DFT results

single Rh adatom at a densely packed step edge of V(110) | PBEsol (remark: the adatom is metastable, as it's lower once it enters or rearranges the surface) | nearest-neighbour distance to V at the foot of the step 2.32 Å | Bader atomic charge at the step foot -1.05 e | magnitude of the Hirshfeld spin moment at the step's foot 0.00 Bohr magnetons